DFT (PBEsol) run on Hf2IrRhPd2Ga2 (space group P-4m2, tetragonal) finished: average DOS within approximately ±0.2 eV of the Fermi level = 0.601 states/eV per atom
r²SCAN+SOC run on Hf3Sn (space group Pm-3n), on the lattice of Ta3Sn finished: average DOS within approximately ±0.2 eV of the Fermi level = 0.965 states/eV per atom
r²SCAN+SOC run on ordered Ta0.4Nb0.6 (space group I4/mmm, tetragonal) finished: average DOS within approximately ±0.2 eV of the Fermi level = 1.429 states/eV per atom
hybrid DFT (HSE06) run on Pt2CoAl3 (space group P4/mmm, tetragonal) finished: average DOS within approximately ±0.2 eV of the Fermi level = 0.221 states/eV per atom